Computed values

## ScFeCo [Imma]
r²SCAN results
unit cell dimension a: 5.006 angstrom
lattice constant b: 5.022 angstrom
mass per unit volume: 6.212 g/cc
mean nearest-neighbour distance: 2.575 angstrom

## Ti6Ga2O [Fm-3m, no. 225]
r²SCAN results
unit cell dimension a: 8.091 angstrom
mass per unit volume: 5.551 g/cc
mean nearest-neighbour distance: 2.270 angstrom

## InGaAlN3 [Pmm2, no. 25], Pmm2-type order, 60% pairs of dissimilar atoms
r²SCAN results
unit cell dimension a: 3.257 angstrom
lattice constant b: 3.257 angstrom
unit-cell parameter c: 13.95 angstrom
mass per unit volume: 5.690 g/cc
mean nearest-neighbour distance: 1.966 angstrom

## PdS2O5 [C2/c]
rev-vdW-DF2 results
unit cell dimension a: 11.59 angstrom
lattice constant b: 6.278 angstrom
unit-cell parameter c: 6.382 angstrom
mass per unit volume: 3.584 g/cc
mean nearest-neighbour distance: 1.604 angstrom
lattice angle β of the conventional cell: 90.24 degrees

## Ni2In [Cmcm]
r²SCAN results
unit cell dimension a: 3.569 angstrom
lattice constant b: 11.59 angstrom
unit-cell parameter c: 3.927 angstrom
mass per unit volume: 9.498 g/cc
mean nearest-neighbour distance: 2.551 angstrom
shortest Ni–neighbor distance in the first coordination shell: 2.549 angstrom

## BaLaTi2N5 [P4/mmm, no. 123], +1.5% uniaxial strain parallel to [001]
r²SCAN results
unit cell dimension a: 3.963 angstrom
unit-cell parameter c: 8.262 angstrom
mass per unit volume: 5.656 g/cc
mean nearest-neighbour distance: 2.150 angstrom
shortest N–neighbor distance in the first coordination shell: 1.918 angstrom
distance from N to its farthest first-shell neighbor: 2.046 angstrom

## YNi4GaAl2 [R-3m, no. 166]
r²SCAN results
unit cell dimension a: 4.020 angstrom
unit-cell parameter c: 24.56 angstrom
mass per unit volume: 6.484 g/cc
mean nearest-neighbour distance: 2.442 angstrom

## TaTe2 (tantalum ditelluride) [P63/mmc, no. 194]
r2SCAN+rVV10 results
unit cell dimension a: 3.699 angstrom
unit-cell parameter c: 27.67 angstrom
mass per unit volume: 8.837 g/cc
mean nearest-neighbour distance: 2.797 angstrom
shortest interatomic distance involving Ta: 2.796 angstrom
measured: TaTe2 (C2/m): density 9.4 g/cm³